- amorphous InGaZnO4 with 6.9 OH/nm², band of the bend of OH bonded to Ga (mixed with the bend of OH bonded to two Zn; one mode per cell) at the reacting site before the step O-H* + O-SiH3* → (O)2SiH2* + H2 (earlier: SiH3(NiPr2) binds at O-H and loses NiPr2 as HNiPr2), 1.2 nm² cell: DFT (PBEsol) (remark: not checked against measurements; one small patch, and a learned potential made the glass; rough, from few k-points) IR intensity per cell summed over both in-plane directions 74 km/mol
- a 6-atom Nb cluster on Ru(0001), with a full layer of H in fcc hollows, lowest form found, unreacted with the surface: DFT (PBEsol) (remark: the same calculation in r2SCAN+rVV10 missed its lab check; a larger cell may hold a lower, longer shape; rests on an intact structure that is metastable against reacting with the surface; the program warned about an electronic state; a cluster reacted with the surface in this method) average binding energy per atom of the supported cluster, free-atom reference (positive = bound) 6.45 eV
- amorphous phase of In-Ga-Zn-O with 1:1:2 cation stoichiometry, Zn atom (bonded to 3 O and 1 H; to 4 O without the defect; 1.87 Å from the defect) at an O vacancy holding two H (charge 0; as two H on metals; the missing O was bonded to 1 Ga and 2 Zn; nearest metals Ga at 1.9 Å, Zn at 1.9 Å, Zn at 2.1 Å, Zn at 3.1 Å and Ga at 3.3 Å): r2SCAN meta-GGA (remark: not checked against measurements; a learned potential made the glass; with the core hole its sign may differ) Zn 1s binding energy shift without final-state effects, relative to the Zn average in the defect-free film 0.36 eV, initial-state Zn 1s core-level binding energy shift relative to the same atom in the defect-free structure 0.81 eV
- gaseous GeCl3(NMe2), name: trichloro(dimethylamino)germane: binary-encounter-Bethe (BEB) theory on G0W0 levels//ωB97X-D3(BJ) (remark: not checked against measurements) Maxwellian-averaged ionization rate coefficient at an electron temperature of 2 eV 3.8e-16 m³/s, Maxwellian-averaged ionization rate coefficient at an electron temperature of 3 eV 3.6e-15 m³/s, Maxwellian-averaged ionization rate coefficient at an electron temperature of 5 eV 2.6e-14 m³/s, Maxwellian-averaged ionization rate coefficient at an electron temperature of 10 eV 1.4e-13 m³/s
- a-InZnO (In:Zn = 1:2), Zn atom (bonded to 5 O; 3.56 Å from the defect) at interstitial H (charge -1; as a hydroxyl; nearest metals In at 2.5 Å, In at 2.6 Å, In at 2.8 Å, In at 2.9 Å and In at 3.3 Å): r2SCAN meta-GGA (remark: not checked against measurements; a learned potential made the glass; metals trap two of the electrons, and in HSE06 such forms are almost never as stable as charge +1; includes a lasting rearrangement of the glass; without the cell's charged background, about 0.2 eV higher per unit of positive charge; with the core hole its sign may differ) Zn 1s binding energy shift without final-state effects, relative to the Zn average in the defect-free film -0.15 eV, initial-state Zn 1s core-level binding energy shift relative to the same atom in the defect-free structure 0.10 eV
- a single Al adatom on Al(111) with W in a quarter of its top layer: transition-state theory on RPBE with r²SCAN+rVV10's prefactor (remark: not checked against measurements; the added element's arrangement is assumed; the prefactor is assumed, and may be tenfold off; only a scale, as the barrier is under 3 kT) adatom-surface atom exchange rate per path at 25 °C 1.7e+12 s⁻¹, adatom-surface atom exchange rate per path at 100 °C 2e+12 s⁻¹, adatom-surface atom exchange rate per path at 250 °C 2.4e+12 s⁻¹, adatom-surface atom exchange rate per path at 400 °C 2.7e+12 s⁻¹
- amorphous phase of In-Ga-Zn-O with 2:3:1 cation stoichiometry, H atom (of a hydroxyl; nearest O at 0.983 and 1.84 Å; its O has In at 2.29 Å (which has 6 O), In at 2.38 Å (5 O), In at 2.41 Å (6 O)) at interstitial H (charge -1; as a hydroxyl; nearest metals Ga at 2.3 Å, In at 2.8 Å, In at 2.8 Å, In at 2.9 Å and Ga at 2.9 Å): r2SCAN meta-GGA (remark: such values missed their lab check, which had only other elements; a learned potential made the glass; metals trap two of the electrons, and in HSE06 such forms are almost never as stable as charge +1; includes a lasting rearrangement of the glass) ²H quadrupole coupling constant C_Q 0.235 MHz, asymmetry parameter η of the electric field gradient tensor 0.04
- the gas-phase abstraction Cu(P(CH3)3)(acac) + CH3 → Cu(CH3C(O)CHC(CH2)O)(P(CH3)3) + CH4, acac: acetylacetonate: ωB97M-V//ωB97X-D3(BJ) Eckart tunnelling correction κ for the highest-energy TS at 100 °C 8.1, Eckart tunnelling correction κ for the highest-energy TS at 200 °C 3.4, Eckart tunnelling correction κ for the highest-energy TS at 300 °C 2.2, Eckart tunnelling correction κ for the highest-energy TS at 400 °C 1.8
- a-InGaO (In:Ga = 3:1), O atom (neighbours Ga at 2.10 Å (which has 5 O), In at 2.20 Å (5 O), In at 2.21 Å (5 O), In at 2.21 Å (6 O)), defect-free, quenched sample 8, 1 eV broadening, energy scale calibrated to ZnO's measured peak: r²SCAN with a full core hole (remark: not checked against measurements; a learned potential made the glass) cross section at the 1st of 3 maxima in the O K-edge NEXAFS spectrum 1.35 Mb, oxygen K-edge photoabsorption cross section at peak 2 of 3 0.76 Mb, absolute height of the 3rd of 3 oxygen K-edge absorption peaks 0.72 Mb
- hexagonal 2H-MoTe2 (P63/mmc) with Te sites 2.08% occupied by Ge (5.4×10²⁰ dopants/cm³), bulk layered crystal, periodic array of neutral dopants, at the undoped r2SCAN+rVV10 lattice, no spin-orbit coupling: TASK on r²SCAN+rVV10 geometries (remark: not checked against measurements; one dopant per cell can't show mixed charge states) free-carrier-to-dopant ratio n_free/N_dop (carriers in host bands) 0.00
- single N atom adsorbed on clean MgO(100): r²SCAN+rVV10 shortest distance to an O atom at the most stable adsorption site 1.47 angstrom, perpendicular height over the clean surface's highest atom, in the most favorable site 1.17 angstrom, q_Bader at the most stable adsorption site -0.67 e, adatom local spin magnetic moment, magnitude, by Hirshfeld analysis at the energetically most favorable site 0.73 μ_B
- bare Pt(111) substrate, ordered monolayer of the carboxylic acid C5H10O2 (R-COOH → RCOO* + ½ H2, R = butyl), 3.75 molecules per nm², 1 per cell: r²SCAN+rVV10 on rev-vdW-DF2 geometries (remark: this kind of calculation missed its lab check; such changes were mostly too negative) overlayer-induced change in work function ΔW -1.59 eV